Calculated properties

[r2SCAN] tetragonal NpIr2Si2 (P4/nmm), +2.25% [001] uniaxial strain, lateral dimensions fixed (remark: not the ground state): magnetic moment = 0.74 μ_B/atom
[r2SCANh] Cs2LiRhF6 (Fm-3m): computed minimum direct energy gap = 3.692 eV, median photon energy of the optical transitions = 14.48 eV
[r2SCAN] rhombohedral Ga3Al2P4As (R3m), (0001) biaxial strain, ε∥ = +1.5%, ε⊥ = 0: electron effective mass m* = 0.36 mₑ
[HSE12] orthorhombic Au6Sn2Bi3Sb (Amm2), -0.8% [001] uniaxial strain: electronic density of states near the Fermi level (within about 0.4 eV) = 0.365 states/eV per atom
[r2SCAN] LiNiC2O6 (R-3): magnetic moment = 0.10 μ_B/atom
[r2SCAN+rVV10] orthorhombic C2H2N2S (Pnma): electron effective mass m* = 1.75 mₑ
[rVV10] triclinic CH3N3O2Se (P-1), under 4 GPa: frequency of the lowest Γ-point optical mode (negative values denote imaginary frequencies) = 54.70 cm-1
[SevenNet-l3i5 (machine-learned potential)] rhombohedral PtNi2Sn4 (R-3m) (remark: without LO-TO splitting): maximum zone-center phonon frequency (no LO-TO splitting) = 189 cm-1
[HSE06] tetragonal MgHg2Be2S5 (I-4m2), lattice fixed to that of MgHg2Be2Se5: computed minimum direct energy gap = 1.935 eV
[r2SCAN] hexagonal Mo2In2C (P6_3/mmc) (remark: doubtful: it includes the strain energy of another functional's geometry): formation energy = -0.06 eV per atom
[r2SCAN+D3(BJ)] CuSn2O3 (P4mm), -0.75% uniaxial strain along [110]: electronic density of states near the Fermi level (within about 0.4 eV) = 0.235 states/eV per atom, total energy per atom referenced to zero strain = 0.614 meV per atom, applied uniaxial stress (σ > 0 for tension) = -1.452 GPa
[r2SCAN] orthorhombic WRu6Ti5 (Cmmm): volume per atom = 14.5 Å^3/atom
[optPBE-vdW] rhombohedral TiVN2 (R-3m): formation energy = -1.50 eV per atom
[PBEsol] rhombohedral CrVF6 (R-3), lattice fixed to that of CrMoF6: largest on-site spin moment = 2.914 Bohr magnetons
[r2SCAN] tetragonal Mn5Ga2Ge (I-4m2), (001)-plane biaxial strain: -1% (remark: not the ground state): electronic density of states near the Fermi level (within about 0.4 eV) = 0.679 states/eV per atom, largest on-site spin moment = 3.843 Bohr magnetons, total energy per atom referenced to zero strain = 1.067 meV per atom, average of the two in-plane principal stresses (tension taken as positive) = -1.257 GPa
[PBEsol] trigonal RbZnCrF6 (P312): incompressibility = 39 GPa